When Ir2W in Pnma is calculated with r2SCAN, the reflectance (450 nm) is 61 %, the reflectance (550 nm) is 59 %, the reflectance (633 nm) is 58 % and the reflectance (650 nm) is 58 %. We ran r2SCAN on GeHNi2Pu in Cmcm and found that its mean Bader basin volume (Pu) is 19.9 Å³, its mean Bader basin volume (Ni) is 13.1 Å³, its mean Bader basin volume (Ge) is 15.6 Å³ and its mean Bader basin volume (H) is 5.3 Å³. We ran r2SCAN on PdInF6 in P-1 and found that its net magnetic moment is 0.00 μB per atom. We ran r2SCAN on Cu3FeS8 in R-3 and found that its shear modulus is 57.0 GPa, its Young's modulus is 144 GPa, its Poisson ratio is 0.26, its density is 4.55 g/cm³, its hydrostatic bulk modulus is 102 GPa and its universal anisotropy index is 0.03. Experiment gives Cu3FeS8 (fukuchilite, pyrite group, Pa-3) a density of 4.8 g/cm³ (calculated from X-ray cell).